Calculations on Cs2ZrF4Br2 (P4/mmm) (under uniaxial strain of +2% in the [001] direction) with PBEsol yield a volume of 25.8 Å³/atom.